Compound	Method	Shortest N-Si distance (adsorbate N, surface Si) [Å]	Shortest Si-Ir distance (adsorbate Si, surface Ir) [Å]	Shortest Si(adsorbate)–Si(surface) bond length [Å]	Longest C-N bond length in the adsorbate [Å]	Length of the C–C bond in the adsorbed state [Å]	r(N–Si) within the adsorbate [Å]
SiN(C(CH3)(NCH3))(CH3) adsorbed on Si-terminated IrSi(011) (axes b < a < c)	rev-vdW-DF2	1.85	2.43	2.44	1.47	1.50	1.81